Simulation summary

DFT (PBEsol) predicts that Y2ScAlN4 (C2/m) (+1% axial strain in the [010] direction) has a longest distance from Y to its first shell of neighbours of 2.384 Å and a mean transverse strain of -0.269 %.